First-principles data

[r²SCAN] dolomite C₂CaMgO₆ [R-3, no. 148], C-site Ga, sublattice concentration 1/8: unit cell dimension a = 4.877 Å, c = 15.94 Å, average nearest-neighbor distance at the 3-coordinate dopant site = 1.758 Å, relative change in volume per atom = 2.751 %
[PBEsol] AgKTe [P4/nmm, no. 129], neutral antisite Te on the Ag sublattice, 24-site supercell: average outward relaxation of the first-neighbor shell around the defect = 0.224 Å, maximum host-atom displacement = 0.627 Å
[HSE06+D3(BJ)] Sb2Te3 [R-3m], sheet, 1 layer: calculated band gap = 1.02 eV; vs experiment: bulk Sb2Te3 (rhombohedral, R-3m): band gap 0.3 eV
[LDA] C40 TaSi2 [P6222], (0001) surface, 13.2 Å film: work function φ = 4.33 eV; vs experiment: TaSi2 (P6222): work function 4.71 eV (298 K)